First-principles data

compound, symmetry, system, method, remark, result
ZrNi2Si2, No. 139, -, r²SCAN with spin–orbit coupling, not checked against measurements, "ρ₀λ product along a (constant mean free path approximation) 11.7 ×10⁻¹⁶ Ω m²; resistivity–mean free path product for transport along c, constant-λ approximation 7.24 ×10⁻¹⁶ Ω m²; product of bulk resistivity and electron mean free path, averaged over current directions, with constant mean free path 9.70 ×10⁻¹⁶ Ω m²"
gas-phase dissociative ionization e⁻ + Hf(NEt2)2 → Hf(NEt2)⁺ + NEt2 + 2 e⁻, -, -, r²SCAN-D4//ωB97X-D3(BJ), not checked against measurements, 0 K thermochemical limit for the reaction 9.18 eV
individual Mo atom on a free-standing 1H-WS2 membrane with a single-atom W vacancy, -, where it lands, r²SCAN+rVV10, this method missed its lab check, distance from the sheet's mid-plane 0.00 Å
adsorbed HfCl4 on clean anatase-TiO2(101), -, "coverage 0.86 per nm², intact", ωB97M-V//r²SCAN+rVV10, not checked against measurements, adsorption energy (negative if bound) -2.72 eV
Ag single atom + V_S(top) in free-standing 1H-MoS2 monolayer, -, -, r²SCAN+rVV10, this method missed its lab check, "binding strength at the deepest site, measured from the isolated atom (positive if bound) 2.66 eV; transition-state energy for penetration relative to the free atom 3.55 eV; most favorable site energy measured from bulk silver 0.51 eV; energy of the penetration transition state referenced to bulk Ag 6.72 eV; ΔE at the most stable site, relative to an adatom on the defect-free sheet -1.79 eV; transition-state energy for passing through the sheet, relative to an adatom on the pristine sheet 4.42 eV"
unsupported 6-cation-layer HfO2 (-111) slab cleaved from the monoclinic P21/c phase, -, "bare, doped with 1 Ba for Hf and 1 O vacancy per 44 Å² cell, dopants in the second cation layer", r²SCAN+rVV10, not checked against measurements, solution energy (taking up rock-salt BaO and giving off monoclinic HfO2) 1.746 eV per Ba; change in E_vac(dopant side) − E_vac(far side) due to doping -0.62 eV
N on O's site in amorphous In-Zn oxide (In:Zn = 2:1), -, "at an O site originally bonded to Zn at 1.96 Å, Zn at 2.04 Å, In at 2.13 Å, In at 2.20 Å", HSE06 hybrid DFT, "a learned potential made the glass; not checked against measurements, and a related check on crystals missed; one site in one model", (+/-) thermodynamic transition level above the valence band edge 1.37 eV
gaseous Nb(NH2)5, -, name: pentaamidoniobium, binary-encounter-Bethe (BEB) theory on Hartree-Fock orbitals with an ωB97M-V threshold, not checked against measurements; Hartree-Fock's electronic state may differ from DFT's, electron-impact TICS at 70 eV 17.7 Å²; electron-impact TICS at 100 eV 17.5 Å²; electron-impact TICS at 200 eV 14.1 Å²; electron-impact TICS at 500 eV 8.41 Å²; electron-impact TICS at 1000 eV 5.13 Å²
"free-standing HfO2 slab (parent phase: tetragonal P42/nmc, orientation: (101), cation layers: 6)", -, "indexed on a 3.6 × 3.6 × 5.2 Å cell, bare, doped with 1 Al for Hf and 1 interstitial H per 45 Å² cell, dopants in the second cation layer", r²SCAN on r²SCAN+rVV10 geometries, not checked against measurements; the doped film is only metastable, Al solution energy with α-Al2O3 and H2O as reactants and monoclinic HfO2 as product 0.622 eV per Al; change in E_vac(dopant side) − E_vac(far side) due to doping -0.22 eV
an isolated pair of neutral Sc and Xe atoms, -, "lowest electronic state found, relative to the separate atoms", scalar-relativistic r²SCAN, not checked against measurements, pair interaction energy at an interatomic distance of 0.25 Å 11461.6 eV; pair interaction energy at an interatomic distance of 0.3 Å 7386.7 eV; pair interaction energy at an interatomic distance of 0.35 Å 4993.4 eV; pair interaction energy at an interatomic distance of 0.4 Å 3518.3 eV; pair interaction energy at an interatomic distance of 0.45 Å 2564.9 eV; pair interaction energy at an interatomic distance of 0.5 Å 1909.1 eV
polar Pca2₁ phase of HfO2 with 12.5 cat.% Lu and 12.5 cat.% Ta, -, "stress-free, one quasi-random Hf24Lu4Ta4O64 cell, uniform polarization reversal with the polar and spacer layers swapping roles", r²SCAN+rVV10, not checked against measurements, "ΔE(reversed − initial), same dopant site occupancy -4.8 meV per formula unit; Ps along c (ΔP/2) 53.7 μC/cm2"
InAs (F-43m) with Mg on 6.25% of the In sites (1.1×10²¹ cm⁻³), -, "periodic array of neutral dopants, at the undoped r2SCAN+rVV10 lattice, no spin-orbit coupling", LAK on r²SCAN geometries, not checked against measurements, Fermi level position below the VBM in a rigid-band model of the undoped host with the same number of holes 0.273 eV; DOS(EF) of the pristine host under equivalent rigid-band hole doping 6.5e+21 per eV per cm³